Calculated properties

Pa3Tl2Se8 in C2/m, monoclinic was studied in r²SCAN+rVV10, where its mean Tl Bader volume equals 33.0 Å3, its mean Pa Bader volume equals 20.6 Å3 and its mean Se Bader volume equals 37.5 Å3. Within r2SCAN, Dy3CuSnS7 in P63 is found to have a 11 component of the elastic stiffness tensor in Voigt notation of 118 GPa, a 12 component of the elastic stiffness tensor in Voigt notation of 42.3 GPa, a 13 component of the elastic stiffness tensor in Voigt notation of 49.3 GPa, a 33 component of the elastic stiffness tensor in Voigt notation of 81.1 GPa and a 44 component of the elastic stiffness tensor in Voigt notation of 32.0 GPa.